| compound | symmetry | case | method | remark | result |
|---|---|---|---|---|---|
| low-cristobalite SiO<sub>2</sub>(101) (single-silanol coverage: 4.9 nm⁻²) | - | band of the O-H stretch of OH bonded to Hf and Si (one mode per cell) at the reacting site after the step O-H* + HfCp(NMe2)3 → O-Hf(NMe2)3* + CpH, A<sub>cell</sub> = 1.6 nm² | DFT-PBEsol | the product may have lower forms | mean length of the stretching bonds 0.978 Å |
| gas-phase reaction Si(OCH3)3(CH2CH2CH3) + SiCl(OSiH3)3 → SiCl(OCH3)2(CH2CH2CH3) + Si(OCH3)(OSiH3)3 | - | second reactant: a molecular model of a chloride; surface modeled: silica | ωB97M-V//ωB97X-D3(BJ) | not checked against measurements | reaction enthalpy at 298 K -15.5 kJ/mol; Gibbs energy of reaction at 100 °C and 1 bar -19.3 kJ/mol; Gibbs energy of reaction at 200 °C and 1 bar -20.2 kJ/mol; Gibbs energy of reaction at 300 °C and 1 bar -21.1 kJ/mol; Gibbs energy of reaction at 400 °C and 1 bar -21.9 kJ/mol |
| adsorbed COOH on the rhodium (211) surface already bearing 1.7 methylcyclopentadienyl groups per square nanometer | - | lateral cell area: 1.78 nm² | r2SCAN+rVV10//rev-vdW-DF2 | the same calculation in rev-vdW-DF2 missed its lab check on clean surfaces; the layer has a lower arrangement that the search missed; the slab's lower magnetic state isn't used; the clean surface's cell may differ in width | change in adsorption energy from the clean surface (positive if weaker) -0.12 eV |
| SiH<sub>2</sub>Cl<sub>2</sub>* → SiH<sub>2</sub>Cl* + Cl* reaction on dmap-precovered (1.9 dmap/nm²) NiSi(111) with Ni/Si termination | - | 1.54 nm² cell, dmap: 1-dimethylamino-2-propoxide | r2SCAN+rVV10//rev-vdW-DF2 | the same calculation in rev-vdW-DF2 missed its lab check on clean surfaces' barriers; an adsorbed state may be short-lived; only a state on top of the layer, and a chemisorbed one may have been missed; the layer has a lower arrangement that the search missed; the barrier may be too high, as the path starts above the reactants' lowest state; only an estimate, as no saddle converged | activation barrier from the adsorbed reactant 0.43 eV |
| bare GaAs(111)A(2×2) slab | - | reaction Si2H6(g) → SiH3* + SiH3* (dissociative adsorption; SiH3 goes to the Ga atom and SiH3 to the As atom) at two bonded surface atoms (bare Ga and bare As), lateral cell area of 1.66 nm² | ωB97M-V//r2SCAN+rVV10 | r2SCAN+rVV10 missed its lab check on barriers | activation barrier (from the adsorbed state) 1.77 eV; transition-state energy (relative to the separated reactants) 1.29 eV; reverse barrier 1.69 eV; overall barrier (largest rise from any state to a later one) 1.77 eV |
| CH<sub>2</sub>N* → CH<sub>2</sub>* + N* on Pt(111) | - | - | RPBE//rev-vdW-DF2 | - | activation barrier from the adsorbed reactant 1.71 eV |
| TiN(111) with a full NH adlayer extending the nitrogen sublattice | - | Cl atom (in BCl2; bonded to B; accepting 2 H bonds from N; one of 2 alike) of the adsorbed product of the step N-H* + BCl3 → N-BCl2* + HCl, 1.08 nm⁻² coverage | r2SCAN on r2SCAN+rVV10 geometries | an idealized termination; the product may have lower forms | Bader charge of Cl (ground state) -0.72 e |
| amorphous InGaZnO4 of low density (5.24 g/cm³) | - | O atom (neighbours Ga at 1.85 Å (which has 4 O), Ga at 1.99 Å (5 O), In at 2.23 Å (6 O), In at 2.47 Å (5 O); 3.33 Å from the defect) at an O vacancy (charge +2; the missing O was bonded to 2 Ga and 1 Zn; nearest metals Zn at 2.3 Å, Ga at 2.5 Å, Ga at 2.7 Å, In at 3.3 Å and Ga at 3.8 Å), 1 eV broadening, energy scale calibrated to ZnO's measured peak | r2SCAN with a full core hole | not checked against measurements; a learned potential made the glass; includes a lasting rearrangement of the glass | peak cross-section of the O K-edge absorption (1st of 4 peaks) 0.96 Mb; peak cross-section of the O K-edge absorption (2nd of 4 peaks) 0.86 Mb; peak cross-section of the O K-edge absorption (3rd of 4 peaks) 0.70 Mb; peak cross-section of the O K-edge absorption (4th of 4 peaks) 0.72 Mb |
| TaN (tantalum(III) nitride) | P-62m | Au impurity, chemical potentials bounded by the elemental phases or spontaneous vacancy formation, competing compounds not considered | optB86b-vdW on r2SCAN geometries | the same calculation in r2SCAN missed its lab check; may not be converged with the cell's size; this route is in doubt | equilibrium activation energy of diffusion by Ta vacancies, from its most stable site (Ta-rich) 6.52 eV; equilibrium activation energy of diffusion by Ta vacancies, from its most stable site (N-rich) 3.84 eV |
| TiAl (titanium monoaluminide) | P4/mmm | CuAu-type (L1₀), relaxed shear in the (001)[100] slip system | DFT (r2SCAN) | run without spin, though a magnetic state lies lower at the highest stress | volume change (at 1.4% shear strain) 0.0 %; volume change (at 3.5% shear strain) 0.1 %; volume change (at 7% shear strain) 0.5 %; volume change (at 10.5% shear strain) 1.0 %; volume change (at 14% shear strain) 1.7 %; volume change (at 17.5% shear strain) 2.5 % |
| aqueous oxidation of the Si-As bond of SiH2(OH)-AsH2 (a cluster model of arsenic-doped silicon) by H2O2 with F⁻ | - | 3 more explicit waters, c(etchant) = 1 mol/L, etchant preassembled, oxidation in multiple steps | ωB97M-V/SMD//B3LYP-D4 | this method missed its lab check; the change with temperature is unreliable | Gibbs energy barrier at 80 °C (largest rise from the reactants or any minimum reached first) 79.6 kJ/mol; log10 of the Eyring rate per bond in s⁻¹ (80 °C, 1 mol/L of preassociated etchant) 1.1 |
| germanium at the Mo(110)//bcc Ta(110) coincidence interphase boundary | - | solute on the most open Mo site, interfacial coverage 1 atom / 0.63 nm², surface cells matched 9:8, rotation 19.5°, Ta strained 1.1% and 1.1% | DFT (r2SCAN) | not checked against measurements; an idealized interface, with no sites tried inside the Ta; an atom of the conductor has entered the other material | segregation energy from a substitutional site in bulk Mo (negative if bound) -0.92 eV |
| fluorinated monoclinic HfO2(-111), with 18.3 F per nm² | - | surface Hf atom (bonded to 3 O and 4 F, and to O of the adsorbate; 2.1 Å below the adsorbate-free surface's top heavy atom) beside intact adsorbed H2O2, coverage 0.76 per nm² | r2SCAN ΔSCF on r2SCAN+rVV10 geometries | its lab check passed, but had no case like this; the surface is metastable, as it has a lower form; its calibration, in a metal, may not carry over; a bond of the surface opens; less sure for a transition metal in a compound | core-level Hf 4f7/2 binding energy (from the vacuum level of the adsorbate-free surface, calibrated to one measured line) 24.78 eV |
| Zn_6 on clean TaC(100) | - | not reacted with the substrate | r2SCAN+rVV10 | this method missed its lab check; a larger cell may hold a lower, longer shape | energy of the heaped or upright form less the flat-lying form 0.22 eV |
| w-ZnO with Li at 4.17% of the metal sites and charge-balancing vacancies at 2.08% of the O sites | - | zero stress, single Zn<sub>46</sub>Li<sub>2</sub>O<sub>47</sub> SQS, monodomain state | DFT (LDA) | not checked against measurements | piezoelectric constant e33 1.27 C/m²; piezoelectric constant e31 -0.67 C/m²; piezoelectric constant e15 -0.51 C/m²; piezoelectric constant e31,f of a clamped film -1.33 C/m² |
| CH<sub>3</sub>F adsorbed on the TiSi<sub>2</sub> (131) facet terminated by silicon and titanium (C54 structure, a axis shortest, c axis longest) | - | - | rev-vdW-DF2 | - | zero-point energy change on adsorption 0.04 eV; net Bader charge on the adsorbate -0.02 e; work function change on adsorption (one adsorbate per 1.11 nm²) -0.67 eV; highest harmonic wavenumber of the adsorbate 3088 cm-1 |
| (10-10) surface of AlN with one OH group on each outermost aluminum atom and one hydrogen atom on each outermost nitrogen atom | - | reaction O-H* + AlMe3 → O-AlMe2* + CH4 (first ligand exchange), lateral cell size 0.93 nm² | r2SCAN+rVV10 | - | computed gap of the thin slab with its surface states (before the step) 5.09 eV; computed gap of the thin slab with its surface states (at the transition state) 3.48 eV; computed gap of the thin slab with its surface states (after the step, with any gaseous product gone) 3.71 eV |
| polar o-phase (Pca21) ZrO<sub>2</sub> (111) film with 6 layers of metal ions and vacuum on both sides | - | P<sub>s</sub> ∥ c, OH⁻-covered positive face and H⁺-covered negative face (1 each), 2 Gd on Zr and 1 V_O per 46 Å² cell, dopants in the surface cation layer under the OH⁻ | one-shot HSE06 on r2SCAN+rVV10 orbitals and geometries | the same calculation in r2SCAN+rVV10 missed its lab check; includes a lasting rearrangement of the host; the doped film is only metastable with the dopants in the middle | segregation energy from the film's middle (negative if favorable) -1.092 eV per Gd |
| gas-phase reaction between SiH(CH<sub>3</sub>)<sub>3</sub> and SiF<sub>2</sub> yielding the insertion product CH<sub>3</sub>Si(CH<sub>3</sub>)<sub>2</sub>SiHF<sub>2</sub> | - | - | PBE0-D3(BJ)//ωB97X-D3(BJ) | the same calculation in ωB97M-V missed its lab check on activation energies | activation enthalpy at 298 K (from separated reactants, singlet path) 69.6 kJ/mol |
| Si2CN4 | Aea2 | interstitial P | DD-RSH-CAM | a lower state may be missing; this method missed its lab check | transition level above valence band (+1/0) 3.19 eV; transition level below conduction band (+1/0) 4.27 eV; transition level above valence band (0/-1) 3.80 eV; transition level below conduction band (0/-1) 3.66 eV |
| Ru(EtCp)2 adsorbed on bare β-Mo2N(001) | - | coverage 0.69 per nm², intact | rev-vdW-DF2 | the same calculation in r2SCAN+rVV10 missed its lab check; partly dissociated, with a bond stretched by over 18%; the surface is metastable, as it has a lower form | adsorption energy (negative if bound) -2.56 eV |
| Ge atom occupying an Ru site in amorphous Ru<sub>46</sub>W<sub>28</sub>N<sub>26</sub> | - | avg. over sites | RPBE on r2SCAN geometries | not checked against measurements; a learned potential made the glass; only 2 sites gave a value | substitution energy (against bulk Ge and bulk Ru) -0.07 eV |
| β-Si3N4 | P63/m | Hf on Si's site, charge -2, no free-carrier scattering, averaged over directions | r2SCAN + T-matrix and Boltzmann transport | this method missed its lab check on dopants that give free carriers; the defect's scattering is probably a little low; this method makes the pure crystal's conductivity far too high; a defect's relative effect may be much too large | threshold defect concentration (lowering the lattice thermal conductivity at 300 K by 10%) 1.2e+18 cm⁻³; threshold defect concentration (lowering the lattice thermal conductivity at 300 K by 50%) 1.8e+19 cm⁻³ |
| hexagonal boron nitride | - | N-on-B antisite defect, at the measured lattice, charge -1, spin 1/2, about Cs symmetry, nucleus: N with 2 N at 1.42 Å, part of the defect and with the most spin | r2SCAN on HSE06 geometries | a lower, rearranged state exists; in a test radical the isotropic part was over 25% off the all-electron value | isotropic ¹⁴N hyperfine coupling a 67.9 MHz; axial ¹⁴N hyperfine coupling b (A∥ = a + 2b) 37.3 MHz |